Computed values

B3LYP-D4/C-PCM run on initial intermediate in the scission of the Si-N bond of Si(NH2)2(OH)-NHSiH3, a molecular model of silicon nitride, by HF(aq), 6 further explicit waters, etchant at 1 mol/L, associative path; at this point: adduct finished: Si–N(leaving group) distance = 1.731 angstrom